DFT results

AlInB₄SbAs₅ [Cm, monoclinic]; r²SCAN (remark: doubtful: the cell and its end members may not have kept one structure); ΔE_mix vs. Cm Al₂B₄SbAs₅ and Cm In₂B₄SbAs₅ 21.21 meV per atom